Calculated properties

formula  space group  system  functional  remark  result
I1 K2 Na1 O1  #123  -  DFT (PBEsol)  without LO-TO splitting  highest phonon wavenumber at q = 0 (without LO–TO splitting) 345 cm-1
InGa2AlSb3As  Amm2  -  DFT (PBEsol)  -  atomic volume 28.6 Å³ per atom
Ba4SeS2Te  Pmmm  -  DFT (r2SCAN)  -  a 4.697 angstrom; lattice parameter b 6.675 angstrom; unit-cell edge length c 9.419 angstrom; ρ$_{calc}$ 4.611 g cm⁻³; mean NN distance 3.287 angstrom; shortest S–neighbor distance in the first coordination shell 3.298 angstrom
Al6 Cu1 La1  #123  -  DFT (PBEsol)  -  elastic stiffness constant C$_{33}$ 150.9 GPa; elastic stiffness constant C$_{44}$ 55.01 GPa; Poisson's ratio (Voigt–Reuss–Hill average) 0.271; longitudinal sound velocity v$_{l}$ (polycrystalline) 5.945 km/s; transverse wave speed c$_{T}$ in a polycrystalline solid 3.330 km/s; Debye temperature from elastic wave velocities 414.1 K
ordered PdIn$_{0.5}$Al$_{0.5}$  #123  -  DFT (r2SCAN)  -  D(E) averaged from about 0.2 eV below to about 0.2 eV above E$_{F}$ 0.305 states/eV per atom; free-carrier plasma energy averaged over all directions 7.525 eV; ab-plane unscreened plasma frequency 7.825 eV; ω$_{p}$ ∥ c 6.884 eV; orientation-averaged ρλ product 9.417 10⁻¹⁶ Ω m²; resistivity–mean free path product in the basal plane 8.630 10⁻¹⁶ Ω m²
Al1 Ga1 Mg1 S2 Se1 Te1  #1  -0.8% biaxial strain in the (001) plane  DFT (r2SCAN)  -  static dielectric constant κ 8.2
Pt1 Ru4 Ti1  #216  -  SevenNet-l3i5 (machine-learned potential)  -  lowest q = 0 optical phonon frequency ν$_{opt}$ (minus sign if imaginary) -59.06 cm-1
FeC2  Pnnm  on the lattice of FeN2  PBEsol+DMFT  -  max. long-lived d moment (PM state) 0.606 Bohr magnetons; largest instantaneous d-shell magnetic moment 1.735 Bohr magnetons; quasiparticle mass renormalization 2.012
CaNbO3  R3c  -  MACE-MPA-0 (machine-learned potential)  -  elastic stiffness constant C$_{44}$ 80.66 GPa; Poisson's ratio (Voigt–Reuss–Hill average) 0.332; longitudinal sound velocity v$_{l}$ (polycrystalline) 7.479 km/s; transverse wave speed c$_{T}$ in a polycrystalline solid 3.748 km/s; Debye temperature from elastic wave velocities 534.7 K
I3 Li2 Tl1  #115  at 3 GPa  DFT (r2SCAN)  -  a 4.176 angstrom; unit-cell edge length c 10.48 angstrom; ρ$_{calc}$ 5.440 g cm⁻³; mean NN distance 2.798 angstrom; shortest I–neighbor distance in the first coordination shell 2.634 angstrom; maximum first-shell I–neighbour separation r$_{max}$ 2.663 angstrom
PdPtGe2  Pmn21  -  DFT (PBEsol)  -  atomic volume 16.0 Å³ per atom
MnP-type platinum silicide  -  +3% biaxial strain in the (100) plane  DFT (PBEsol)  -  D(E) averaged from about 0.2 eV below to about 0.2 eV above E$_{F}$ 0.266 states/eV per atom; E$_{strain}$ 25.18 meV/atom; average in-plane stress (σ$_{xx}$ + σ$_{yy}$)/2 (tensile > 0) 8.618 GPa